Simulation summary

When C at the coincidence interface of Ir(111) with N-terminated TiN(111) (one solute atom per 1.02 nm², matched at 16:13 surface cells, rotated by 13.9°, TiN strained by 0.8% and 0.8%) is calculated with PBEsol (remark: not checked against measurements; an idealized interface, with no sites tried inside the TiN), the impurity segregation energy at the preferred site with respect to an interstitial position in bulk Ir (negative = exothermic) is -1.83 eV.

We ran ωB97X-D3(BJ) on the bimolecular gas-phase O-transfer step from IrH(PF₃)₃ + N₂O to IrH(O)(PF₃)₃ + N₂ (remark: a species has a lower, rearranged form; a species is a high-lying triplet, not what would really form) and found that its interatomic distance R(Ir-O) of the newly created bond in the first product is 1.86 Å, its MBO(Ir–O) for the new bond in the first product is 1.28 and its first product's Hirshfeld charge on iridium is -0.07 e.

When an MFM capacitor at 0 V (ferroelectric: tetragonal P4mm PbTiO₃ (001), both electrodes: Ir (001)) (16 cation planes thick, ending in TiO2 below and PbO above, fcc Ir strained to fit the film, abrupt single-domain model, at the top electrode) is calculated with r2SCAN+rVV10 (remark: this method missed its lab check; carriers spilled into the film in r2SCAN+rVV10, so barriers and fields reflect a pinned band edge, not the interface; includes any change in the interface's bonding), the n-type SBH difference between polarization states (away from minus toward the electrode) is -0.28 eV and the screening length λ_eff is -0.015 Å.

When an N atom (bonded to 2 C and Zr; one of 2 alike) of intact adsorbed ZrCp(NMe2)3 on fluorinated monoclinic HfO2(-111), with 18.3 F per nm² (coverage 0.76 per nm²) is calculated with PBEsol ΔSCF on r2SCAN+rVV10 geometries (remark: its lab check passed, but had no case like this; the surface is metastable, as it has a lower form; partly dissociated, with a bond stretched by over 18%; a bond of the surface opens), the EB(N 1s) (adsorbate-free surface E_vac = 0, calibrated to one experimental line) is 404.46 eV.

We ran r2SCAN+rVV10 on rev-vdW-DF2 geometries on an ordered monolayer of the sulfonic acid C18H38O3S (R-SO3H → RSO3* + ½ H2, R = octadecyl) on bare RuAl(110) (3.99 molecules per nm², 1 per cell) (remark: this kind of calculation missed its lab check; r2SCAN+rVV10's magnetism here may be an artefact; such changes were mostly too negative) and found that its work function change upon coating is 0.27 eV.

We ran rev-vdW-DF2 on an ordered monolayer of the phosphonic acid C18H39O3P (R-PO(OH)2 → RPO3* + H2, R = octadecyl) on pristine (111) facet of Ag (3.97 molecules per nm², 2 per cell) (remark: this kind of calculation missed its lab check) and found that its z_max(molecules) − z_max(uncoated surface), excluding H atoms is 18.9 Å.

When the band of the Al-O stretch of OH bonded to two Al (mixed with the bend of OH bonded to two Al; the lower in wavenumber of 2 such; one mode per cell) at the reacting site after the step O-H* + Hf(MeCp)2Me(OMe) → O-Hf(MeCp)2(OMe)* + CH4 on hydroxylated α-Al₂O₃(0001) with a bridging OH density of 15.3 nm⁻² (1.4 nm² cell) is calculated with rev-vdW-DF2 (remark: the product may have lower forms), the average length of the bonds undergoing the stretching vibration is 1.837 Å.

We ran TASK on r2SCAN geometries on 3C-SiC (F-43m) with Zn on 6.25% of the Si sites (3.0×10²¹ cm⁻³) (periodic array of neutral dopants, at the undoped r2SCAN lattice, no spin-orbit coupling) (remark: not checked against measurements; its carriers are neither clearly free nor bound; the valence band edge is ill-defined) and found that its calculated mean energy of the in-gap dopant band (minority spin, VBM = 0) is 0.30 eV, its calculated minimum energy E_min of the impurity-derived minority-spin gap states (vs. VBM) is -0.01 eV, its calculated minority-spin in-gap impurity band maximum above the valence band edge is 0.59 eV, its percentage occupancy of the spin-down (minority) impurity band in the gap is 33 %, its Zn character of the minority-spin in-gap impurity band is 16 % and its in-gap IB weight on the NN atoms of Zn (minority spin, ↓) is 40 %.

When an O atom (bonded to 3 Ga; 2.68 Å from the defect) at an O vacancy holding two H (charge 0; as two H on metals; the missing O was bonded to 2 Ga and 1 Zn; nearest metals Ga at 1.7 Å, Ga at 2.9 Å, Ga at 3.1 Å, Zn at 3.6 Å and Ga at 3.7 Å) in amorphous Ga-Zn oxide (Ga:Zn = 1:1) is calculated with LAK on r2SCAN geometries (remark: such values missed their lab check; a learned potential made the glass; includes a lasting rearrangement of the glass), the ¹⁷O NMR quadrupolar coupling parameter C_Q is 4.20 MHz.

When the reaction TiCpCl3* + H* → TiCl3* + CpH* on Al-terminated Al3Ti(110) precovered with 17.1 H per nm² (1.4 nm² cell) is calculated with harmonic transition-state theory on RPBE//rev-vdW-DF2 (remark: the layer rearranges into a higher form than its reference, and a lower one may exist; the barrier may be too high, as the path starts above the reactants' lowest state; the search may have missed a lower arrangement of the layer; a lower path, on which other bonds change too, may exist; the path may rise further; only an estimate, as no saddle converged; may be too fast, as any rise to the separated fragments isn't counted), the common logarithm of the rate constant of the forward reaction in s⁻¹ per site, at 200 °C and unit coverages is -22.2, the common logarithm of the rate constant of the forward reaction in s⁻¹ per site, at 300 °C and unit coverages is -15.9 and the common logarithm of the rate constant of the forward reaction in s⁻¹ per site, at 400 °C and unit coverages is -11.4.

When a Ge dangling bond (backed by two Si and one Ge) near the interface of SiO2 on relaxed Si0.5Ge0.5(001) (0.9 Å into the Si0.5Ge0.5 from interface 1, total charge 0, reaction: Ge-H → bare Ge + H in a nearby bond) is calculated with r2SCAN (remark: one path at one site in one model; the same calculation in HSE06 missed its lab check), the activation barrier in the forward direction is 2.11 eV.

We ran ωB97X-D3(BJ) on the gas-phase proton-transfer reaction SiHCl₃ + CH₃C(O)OH → SiHCl₂OC(CH₃)(O) + HCl and found that its ΔSr(T = 298 K, P = 1 bar) is -15.0 J/(mol K) and its reaction zero-point energy change ΔE_ZPE is -11.6 kJ mol⁻¹.

We ran rev-vdW-DF2 on Mo(CO) on Mo(110) with 11.6 preadsorbed C atoms per nm² (1.12 nm² cell) (remark: the surface itself rearranges; the layer rearranges into a lower form than its reference; the layer has a lower arrangement that the search missed; the search may have missed a lower arrangement of the layer; may include a further rebuilding of the surface) and found that its sum of net atomic Bader charges over the adsorbate is 0.15 e, its adsorption-induced work function change is 0.24 eV and its maximum harmonic vibrational wavenumber of the adsorbate is 1572 cm-1.

We ran optB88-vdW//rev-vdW-DF2 on the reaction W(CH₃)₆* + H* → W(CH₃)₅* + CH₄* on the W(110) surface (remark: the same calculation in rev-vdW-DF2 missed its lab check; the path may rise further; a lower path, on which other bonds change too, may exist; only an estimate, as no saddle converged; further bonds break past the saddle) and found that its ETS − EIS, with the reactants adsorbed separately as the initial state is 0.32 eV.

When one adsorbed zinc atom on a dimerized Ge(100)-(2×1) surface whose dimer atoms each carry a single hydrogen atom is calculated with HSE06+D3(BJ)//r2SCAN+rVV10 (remark: the same calculation in r2SCAN+rVV10 missed its lab check on metal adatoms), the Ead, free-atom reference (negative for exothermic adsorption) is -0.524 eV.

When Cl at an interstitial site in trigonal Ta₂C (P3̄m1) (most stable site, Cl taken from Cl2 gas) is calculated with PBEsol on rescaled r2SCAN geometries (remark: not checked against measurements; the lowest interstitial has a host atom off its site, which may take a high barrier to reach; in the undisturbed crystal it would dissolve less, bind to vacancies more strongly and perhaps move faster), the energy of solution ΔE_sol (ZPE not included) is 3.64 eV and the dissolution energy with r2SCAN zero-point correction is 3.70 eV.